GGA-PBEsol gives carbon replacing boron (CB) in tetragonal Mg2BeRh5B2 (magnesium beryllium rhodium boride) (P4/mbm) (substituted fraction x = 1/8) an a-axis lattice constant of 9.111 Å, a unit-cell edge length c of 2.847 Å, an average nearest-neighbor distance at the 6-coordinate dopant site of 2.119 Å and a change in cell volume per atom of -0.201 %. SevenNet-0 (machine-learned potential) predicts that a neutral Zn vacancy (site 4 of 5) in Mg3Zn5S5Te3 (P3m1) (48-atom cell, from the pure elements) has a defect formation enthalpy ΔH_f of 2.33 eV. GGA-PBEsol gives sodium replacing gallium (NaGa) in B2 GaCo (Pm-3m) (substituted fraction x = 1/16) a density of states within about 0.4 eV of the Fermi energy of 0.530 states/eV per atom. GGA-PBEsol gives Cu substituting for Zn in CsAuZnTe2 (C2/m) (1 in 6) a substitution energy of 1.15 eV. HSE06 hybrid DFT predicts that the (110) cubic Nb-Fe-In compound NbFe2In surface (Fm-3m) (6.4 Å slab) has a magnetic moment per atom of 1.24 Bohr magnetons per atom. r2SCAN meta-GGA gives the (100) tetragonal Mn-Au compound MnAu3 surface (I4/mmm) (8.0 Å slab) an electron work function of 4.74 eV. HSE12s gives the (100) tetragonal ordered W0.5Mo0.5 surface (P4/nmm) (8.9 Å slab) (remark: doubtful) a density of states within about 0.2 eV of the Fermi energy of 0.677 states/eV per atom. r2SCAN+D4 gives the neutral zinc vacancy (VZn) in rhombohedral Cs4ZnAs2 (cesium zinc arsenide) (R-3m) (pure-element reservoirs, 28-atom supercell) a defect formation enthalpy ΔH_f of 1.61 eV. r2SCAN meta-GGA predicts that In substituting for Si in K2SiP2 (Ibam) (1 in 6) has a calculated largest gap near E_F of 1.637 eV and a calculated HOMO-LUMO gap of 0.000 eV. r2SCAN meta-GGA predicts that the (10-10) face of hexagonal Pd6SnSb2 (palladium tin antimonide) (P-62m) (19.3 Å slab) has a calculated band-gap energy of 0.00 eV. rVV10 gives hexagonal TaNb2MoS8 (tantalum niobium molybdenum sulfide) (P-6m2) a density of states within about 0.4 eV of the Fermi energy of 0.519 states/eV per atom, a spin polarization P close to the Fermi level of -2.50 % and a max. atomic spin moment m_s of 0.193 μ_B. r2SCAN+SOC gives tetragonal Sr-Rh-Ga compound SrRh2Ga2 (P4/nmm) a density of states within about 0.2 eV of the Fermi energy of 0.403 states/eV per atom. r2SCAN meta-GGA predicts that a film with its surfaces parallel to the (0001) planes of Pd-Ni compound Pd3Ni (approximately 9 Å thick) has a density of states within about 0.2 eV of the Fermi energy of 1.156 states/eV per atom, a spin polarization P close to the Fermi level of -57.54 % and a max. atomic spin moment m_s of 1.179 μ_B. HSE06 hybrid DFT predicts that the neutral germanium vacancy (VGe) (site 1 of 7) in monoclinic ordered Sn0.125Ge0.875Se0.375Te0.625 (Pm) (pure-element reservoirs, 32-atom supercell) (remark: doubtful: it includes the strain energy of another functional's geometry) has a defect formation enthalpy ΔH_f of 0.19 eV. GGA-PBEsol gives the neutral zinc vacancy (VZn) (site 2 of 3) in tetragonal ordered Mg0.25Zn0.75Cu (P4/mmm) (pure-element reservoirs, 32-atom supercell) a defect formation enthalpy ΔH_f of 1.74 eV. HSE06 hybrid DFT gives the (100) face of monoclinic LiVF6 (lithium vanadium fluoride) (C2/m) (11.3 Å slab) a calculated band-gap energy of 4.69 eV.